Calculated properties

Task: estimate the r2SCAN result for ScPtGa [Pnma, no. 62].
Answer: G 38 GPa and Young's modulus 103 GPa

Q: What does r2SCAN+U give for Li4Ni3Ti3Nb2O16 [Cm]?
A: The G is 67 GPa and the Young's modulus is 173 GPa.

Task: estimate the PBEsol result for LaRhIn [P6̄2m, no. 189].
Answer: G 28 GPa and Young's modulus 75 GPa

Q: What does r2SCAN give for Ir₃Ge [I4/mcm, no. 140]?
A: The G is 118 GPa and the Young's modulus is 313 GPa.

Task: estimate the r2SCAN result for CaBeAsF [P4/nmm, no. 129].
Answer: G 45 GPa and Young's modulus 112 GPa

Q: What does r2SCAN give for Ti₃Si₂ [P4/mbm, no. 127]?
A: The G is 113 GPa and the Young's modulus is 271 GPa.

Task: estimate the r2SCAN result for CaHPO₄ (dicalcium phosphate) [P1, no. 1].
Answer: G 43 GPa and Young's modulus 109 GPa

Q: What does r2SCAN give for MnNi₃Ga [C2/c, no. 15]?
A: The G is 61 GPa and the Young's modulus is 164 GPa.